Task: estimate the LDA result for In3AlPAs3 (R3m) (+1.5% isotropic strain within the (0001) plane).
Answer: calculated smallest direct gap 0.228 eV

Task: estimate the PBEsol result for MgZnGe2O6 (R3) (uniaxially strained by -1.2% along [11-20]).
Answer: calculated smallest direct gap 3.086 eV